DFT results

r2SCAN + SOC run on rhombohedral GeSb2Se4 (space group R-3m, rhombohedral), hole carriers (remark: The undoped crystal's own electrons and holes change the coefficient by 10 μV/K or more up to 10¹⁹ per cm³ at 600 K and up to 10¹⁹ at 900 K, and the second set's often at heavier doping and lower temperature too. Those values hang on the gap, and on giving electrons and holes the same relaxation time. r2SCAN usually makes a gap too narrow. HSE06 gives these bands a gap of 0.30 eV) finished: thermopower at 300 K for a doping level of 1e+18 cm⁻³ = 286 uV/K, thermopower at 300 K for a doping level of 1e+19 cm⁻³ = 141 uV/K, thermopower at 300 K for a doping level of 1e+20 cm⁻³ = 117 uV/K, thermopower at 300 K for a doping level of 1e+21 cm⁻³ = 41 uV/K
r2SCAN + SOC run on orthorhombic O3SnSr (space group Pnma, orthorhombic), hole carriers finished: thermopower at 300 K for a doping level of 1e+18 cm⁻³ = 676 uV/K, thermopower at 300 K for a doping level of 1e+19 cm⁻³ = 478 uV/K, thermopower at 300 K for a doping level of 1e+20 cm⁻³ = 284 uV/K, thermopower at 300 K for a doping level of 1e+21 cm⁻³ = 120 uV/K
r2SCAN + SOC run on orthorhombic Cu2HgS2Se2Si (space group Fmm2, orthorhombic), hole carriers (remark: The undoped crystal's own electrons and holes change the coefficient by 10 μV/K or more up to 10¹⁸ per cm³ at 600 K and up to 10¹⁹ at 900 K, and the second set's often at heavier doping and lower temperature too. Those values, of which some even have their sign reversed, hang on the gap, and on giving electrons and holes the same relaxation time. r2SCAN usually makes a gap too narrow. HSE06 gives these bands a gap of 1.30 eV) finished: thermopower at 300 K for a doping level of 1e+18 cm⁻³ = 600 uV/K, thermopower at 300 K for a doping level of 1e+19 cm⁻³ = 407 uV/K, thermopower at 300 K for a doping level of 1e+20 cm⁻³ = 236 uV/K, thermopower at 300 K for a doping level of 1e+21 cm⁻³ = 108 uV/K
r2SCAN + SOC run on orthorhombic Ca4N2S (space group Cmcm, orthorhombic), hole carriers finished: thermopower at 300 K for a doping level of 1e+18 cm⁻³ = 593 uV/K, thermopower at 300 K for a doping level of 1e+19 cm⁻³ = 396 uV/K, thermopower at 300 K for a doping level of 1e+20 cm⁻³ = 207 uV/K, thermopower at 300 K for a doping level of 1e+21 cm⁻³ = 65 uV/K
r2SCAN + SOC run on tetragonal NiPRh (space group P4/nmm, tetragonal), electrons in the conduction band (remark: The undoped crystal's own electrons and holes change the coefficient by 10 μV/K or more up to 10²¹ per cm³ at 300 K, up to 10²¹ at 600 K and up to 10²¹ at 900 K, and the second set's often at heavier doping and lower temperature too. Those values hang on the overlap, and on giving electrons and holes the same relaxation time. r2SCAN can close a real gap) finished: thermopower at 300 K for a doping level of 1e+18 cm⁻³ = -6 uV/K, thermopower at 300 K for a doping level of 1e+19 cm⁻³ = -6 uV/K, thermopower at 300 K for a doping level of 1e+20 cm⁻³ = -6 uV/K, thermopower at 300 K for a doping level of 1e+21 cm⁻³ = -5 uV/K
r2SCAN + SOC run on orthorhombic B2Ru, hole carriers (remark: The undoped crystal's own electrons and holes change the coefficient by 10 μV/K or more up to 10²¹ per cm³ at 300 K, up to 10²¹ at 600 K and up to 10²¹ at 900 K, and the second set's often at heavier doping and lower temperature too. Those values, of which some even have their sign reversed, hang on the overlap, and on giving electrons and holes the same relaxation time. r2SCAN can close a real gap. HSE06 gives these bands no gap) finished: thermopower at 300 K for a doping level of 1e+18 cm⁻³ = 0 uV/K, thermopower at 300 K for a doping level of 1e+19 cm⁻³ = 0 uV/K, thermopower at 300 K for a doping level of 1e+20 cm⁻³ = 0 uV/K, thermopower at 300 K for a doping level of 1e+21 cm⁻³ = 1 uV/K
r2SCAN + SOC run on monoclinic As6BaSr (space group Cm, monoclinic), hole carriers (remark: The undoped crystal's own electrons and holes change the coefficient by 10 μV/K or more up to 10²⁰ per cm³ at 300 K, up to 10²⁰ at 600 K and up to 10²⁰ at 900 K, and the second set's often at heavier doping and lower temperature too. Those values, of which some even have their sign reversed, hang on the overlap, and on giving electrons and holes the same relaxation time. r2SCAN can close a real gap. HSE06 gives these bands a gap of 0.03 eV) finished: thermopower at 300 K for a doping level of 1e+18 cm⁻³ = 12 uV/K, thermopower at 300 K for a doping level of 1e+19 cm⁻³ = 14 uV/K, thermopower at 300 K for a doping level of 1e+20 cm⁻³ = 25 uV/K, thermopower at 300 K for a doping level of 1e+21 cm⁻³ = 11 uV/K
HSE06 + SOC run on Ba5Sb3F (space group I4/mcm), electrons finished: thermopower at 300 K for a doping level of 1e+18 cm⁻³ = -411 uV/K, thermopower at 300 K for a doping level of 1e+19 cm⁻³ = -235 uV/K, thermopower at 300 K for a doping level of 1e+20 cm⁻³ = -126 uV/K, thermopower at 300 K for a doping level of 1e+21 cm⁻³ = -37 uV/K
HSE06 + SOC run on cubic AgBa2Bi (space group Fm-3m, cubic), hole carriers finished: thermopower at 300 K for a doping level of 1e+18 cm⁻³ = 388 uV/K, thermopower at 300 K for a doping level of 1e+19 cm⁻³ = 280 uV/K, thermopower at 300 K for a doping level of 1e+20 cm⁻³ = 107 uV/K, thermopower at 300 K for a doping level of 1e+21 cm⁻³ = 45 uV/K
HSE06 + SOC run on Bi2TiO5 (space group Pnma), holes finished: thermopower at 300 K for a doping level of 1e+18 cm⁻³ = 653 uV/K, thermopower at 300 K for a doping level of 1e+19 cm⁻³ = 454 uV/K, thermopower at 300 K for a doping level of 1e+20 cm⁻³ = 257 uV/K, thermopower at 300 K for a doping level of 1e+21 cm⁻³ = 86 uV/K
r2SCAN + SOC run on rock-salt RbF (space group Fm-3m), holes finished: thermopower at 300 K for a doping level of 1e+18 cm⁻³ = 912 uV/K, thermopower at 300 K for a doping level of 1e+19 cm⁻³ = 714 uV/K, thermopower at 300 K for a doping level of 1e+20 cm⁻³ = 516 uV/K, thermopower at 300 K for a doping level of 1e+21 cm⁻³ = 321 uV/K
r2SCAN + SOC run on Sc2OSe2 (space group C2/m), electrons finished: thermopower at 300 K for a doping level of 1e+18 cm⁻³ = -552 uV/K, thermopower at 300 K for a doping level of 1e+19 cm⁻³ = -355 uV/K, thermopower at 300 K for a doping level of 1e+20 cm⁻³ = -167 uV/K, thermopower at 300 K for a doping level of 1e+21 cm⁻³ = -46 uV/K
HSE06 + SOC run on orthorhombic ClNaO4, hole carriers (remark: The holes are so heavy that they may hop rather than move in bands, which the calculation assumes) finished: thermopower at 300 K for a doping level of 1e+18 cm⁻³ = 799 uV/K, thermopower at 300 K for a doping level of 1e+19 cm⁻³ = 601 uV/K, thermopower at 300 K for a doping level of 1e+20 cm⁻³ = 403 uV/K, thermopower at 300 K for a doping level of 1e+21 cm⁻³ = 210 uV/K
r2SCAN + SOC run on tetragonal F2O3Sr2Ti (space group P4/nmm, tetragonal), hole carriers finished: thermopower at 300 K for a doping level of 1e+18 cm⁻³ = 595 uV/K, thermopower at 300 K for a doping level of 1e+19 cm⁻³ = 397 uV/K, thermopower at 300 K for a doping level of 1e+20 cm⁻³ = 199 uV/K, thermopower at 300 K for a doping level of 1e+21 cm⁻³ = 38 uV/K
HSE06 + SOC run on Ag2GeTeO6 (space group R3), electrons finished: thermopower at 300 K for a doping level of 1e+18 cm⁻³ = -338 uV/K, thermopower at 300 K for a doping level of 1e+19 cm⁻³ = -155 uV/K, thermopower at 300 K for a doping level of 1e+20 cm⁻³ = -42 uV/K
HSE06 + SOC run on trigonal CsO8P2Sb (space group P-3, trigonal), hole carriers finished: thermopower at 300 K for a doping level of 1e+18 cm⁻³ = 734 uV/K, thermopower at 300 K for a doping level of 1e+19 cm⁻³ = 536 uV/K, thermopower at 300 K for a doping level of 1e+20 cm⁻³ = 342 uV/K, thermopower at 300 K for a doping level of 1e+21 cm⁻³ = 166 uV/K
r2SCAN + SOC run on orthorhombic BaS5Sn2 (space group Pccn, orthorhombic), hole carriers finished: thermopower at 300 K for a doping level of 1e+18 cm⁻³ = 684 uV/K, thermopower at 300 K for a doping level of 1e+19 cm⁻³ = 486 uV/K, thermopower at 300 K for a doping level of 1e+20 cm⁻³ = 294 uV/K, thermopower at 300 K for a doping level of 1e+21 cm⁻³ = 121 uV/K
HSE06 + SOC run on IrAsP (space group P21/c), electrons finished: thermopower at 300 K for a doping level of 1e+18 cm⁻³ = -515 uV/K, thermopower at 300 K for a doping level of 1e+19 cm⁻³ = -319 uV/K, thermopower at 300 K for a doping level of 1e+20 cm⁻³ = -142 uV/K, thermopower at 300 K for a doping level of 1e+21 cm⁻³ = -57 uV/K
r2SCAN + SOC run on orthorhombic GeN4SrY2 (space group Cmcm, orthorhombic), hole carriers finished: thermopower at 300 K for a doping level of 1e+18 cm⁻³ = 623 uV/K, thermopower at 300 K for a doping level of 1e+19 cm⁻³ = 428 uV/K, thermopower at 300 K for a doping level of 1e+20 cm⁻³ = 252 uV/K, thermopower at 300 K for a doping level of 1e+21 cm⁻³ = 105 uV/K
HSE06 + SOC run on monoclinic S4Sn3 (space group C2/m, monoclinic), electrons in the conduction band finished: thermopower at 300 K for a doping level of 1e+18 cm⁻³ = -346 uV/K, thermopower at 300 K for a doping level of 1e+19 cm⁻³ = -157 uV/K, thermopower at 300 K for a doping level of 1e+20 cm⁻³ = -45 uV/K, thermopower at 300 K for a doping level of 1e+21 cm⁻³ = -51 uV/K
HSE06 + SOC run on cubic CdCl3Cs (space group Pm-3m, cubic), electrons in the conduction band finished: thermopower at 300 K for a doping level of 1e+18 cm⁻³ = -326 uV/K, thermopower at 300 K for a doping level of 1e+19 cm⁻³ = -145 uV/K, thermopower at 300 K for a doping level of 1e+20 cm⁻³ = -39 uV/K
r2SCAN + SOC run on rhombohedral AlLu3O6 (space group R-3, rhombohedral), electrons in the conduction band finished: thermopower at 300 K for a doping level of 1e+18 cm⁻³ = -380 uV/K, thermopower at 300 K for a doping level of 1e+19 cm⁻³ = -192 uV/K, thermopower at 300 K for a doping level of 1e+20 cm⁻³ = -54 uV/K
r2SCAN + SOC run on monoclinic F2O4SeSr2 (space group C2/c, monoclinic), electrons in the conduction band finished: thermopower at 300 K for a doping level of 1e+18 cm⁻³ = -437 uV/K, thermopower at 300 K for a doping level of 1e+19 cm⁻³ = -244 uV/K, thermopower at 300 K for a doping level of 1e+20 cm⁻³ = -87 uV/K, thermopower at 300 K for a doping level of 1e+21 cm⁻³ = -21 uV/K
r2SCAN + SOC run on orthorhombic O3SnTl2 (space group Pnma, orthorhombic), hole carriers finished: thermopower at 300 K for a doping level of 1e+18 cm⁻³ = 595 uV/K, thermopower at 300 K for a doping level of 1e+19 cm⁻³ = 397 uV/K, thermopower at 300 K for a doping level of 1e+20 cm⁻³ = 199 uV/K, thermopower at 300 K for a doping level of 1e+21 cm⁻³ = 20 uV/K